DFT results

[TASK] RhP3 (rhodium phosphide) (Im-3): average DOS within approximately ±0.4 eV of the Fermi level = 0.109 states/eV per atom
[LDA] BaIrO2 (barium iridium oxide) (Cmcm): average DOS within approximately ±0.4 eV of the Fermi level = 0.344 states/eV per atom
[rev-vdW-DF2] Ru2LaGeN (Cmcm), (100) surface, 5.9 Å film: vacuum work function = 4.11 eV
[PBEsol] CoPd2 (C2/m), (100) surface, 9.7 Å film: net spin moment = 0.88 Bohr magnetons per atom
[r2SCAN] BaPd2InAl intermetallic (Cmme), substitutional strontium impurity at the barium site (Sr_Ba), 1 in 6: a-axis length = 6.519 Å, lattice constant b = 6.540 Å, length of lattice vector c = 10.61 Å, mean distance between the dopant and its 17 nearest neighbours = 3.491 Å, relative change in mean atomic volume = -0.977 %
[PBEsol] tetragonal CuSrO2: average DOS within approximately ±0.4 eV of the Fermi level = 0.213 states/eV per atom
[r2SCAN+SOC] La3CSb (P63/mmc): average DOS within approximately ±0.2 eV of the Fermi level = 0.957 states/eV per atom
[r2SCAN] chalcopyrite ZnSnP2 (I-42d), Y substituting for Sn, 1 in 8 (remark: doubtful: it includes the strain energy of another functional's geometry): substitutional energy = -0.76 eV
[r2SCAN] Mo3Zn2N (P4132), (001) surface, 5.0 Å film: surface formation energy = 2.49 J m-2
[LDA] La2Ni4GaSi3 (lanthanum nickel gallium silicide) (P-4m2), neutral gallium antisite on the silicon site (Ga_Si) (4-fold site), 30-atom cell, from the pure elements (remark: doubtful: it includes the strain energy of another functional's geometry): formation energy E_f = 0.27 eV
[r2SCAN+rVV10] W2VReS8 (Pmm2), Br substituting for S (site 4 of 4), 1 in 16: substitutional energy = 1.26 eV
[HSE06] ScO (scandium oxide) (R-3m), (11-20) surface, 6.6 Å film (remark: doubtful: it includes the strain energy of another functional's geometry): surface formation energy = 1.07 J m-2
[PBEsol] TaNi4Al5 intermetallic (P4/mmm), (101) surface, 11.2 Å film: surface formation energy = 2.47 J m-2
[HSE06] Ba2CaS3 (barium calcium sulfide) (Immm), (100) surface, 6.4 Å film: E_vac − E_VBM = 4.08 eV
[HSE06] MgCN2 (R-3m), (10-10) surface, 4.7 Å film: E_vac − E_VBM = 4.41 eV
[PBEsol] W6Mo intermetallic (Fmmm), (100) surface, 7.9 Å film: surface formation energy = 4.15 J m-2
[r2SCAN+SOC] Pt2Zn3Ge2 (platinum zinc germanide) (P63/mmc), substitutional aluminum impurity at the zinc site (Al_Zn) (9-fold site), 1 in 18: substitutional energy = -0.59 eV
[HSE06] Ga4BAs3Sb2 (R3m), (11-20) surface, 6.0 Å film: calculated Eg (direct) = 0.602 eV
[HISS] Ga2In3As2Sb3 (R3m), (11-20) surface, 8.8 Å film: E_vac − E_VBM = 5.26 eV
[HSEsol] CrPO5 (Cc), substitutional molybdenum impurity at the chromium site (Mo_Cr), 1 in 4: calculated largest energy gap near the Fermi level = 2.119 eV, calculated electronic gap between occupied and empty levels = 2.119 eV, net μ_spin per cell = 4 μ_B, largest atomic spin magnetic moment = 1.658 μ_B
[r2SCAN] HfWTi2O8 (hafnium tungsten titanium oxide) (Cmmm), (010) surface, 10.0 Å film: vacuum work function = 4.11 eV
[rVV10] ZrSnS3Se (Cm): incompressibility = 33 GPa
[HSE06] Ga5Al2Sb7 (R3m), neutral Al-on-Sb antisite (site 6 of 7), 42-atom cell: calculated largest energy gap near the Fermi level = 0.453 eV, calculated electronic gap between occupied and empty levels = 0.000 eV
[PET-OMAD-S (machine-learned potential)] SnSc10SiSe8 (P4/m): mean atomic volume = 20.2 Å^3/atom